Computed values

Within HSE, Au_Si–Se_Si in diamond cubic Si [Fd-3m, cubic] (charge +1, spin 1, about C3v symmetry, nucleus: Au with 3 Si at 2.40 Å and 1 Se at 2.74 Å, part of the defect and with the most spin) (remark: transition-metal guests' couplings missed their lab check; the ground state is unsure; the orbital term is left out, and may be large) is found to have a smallest-magnitude principal value of the ¹⁹⁷Au hyperfine tensor of -43.1 MHz, an intermediate-magnitude principal value of the ¹⁹⁷Au hyperfine tensor of -43.1 MHz, an A(¹⁹⁷Au) principal value (largest in magnitude) of -77.3 MHz and a ¹⁹⁷Au isotropic hyperfine constant, core-polarization contribution of -3.84 MHz.
low-density amorphous SiO2 with a single La interstitial (defect charge +2, E_F at mid-gap, mean over cells (lowest-energy site in each)) was studied in r²SCAN (remark: not checked against measurements; the glass is a bond-switching model), where its solution energy relative to bulk La equals -0.10 eV and its E_sol vs. isolated La atom equals -4.03 eV.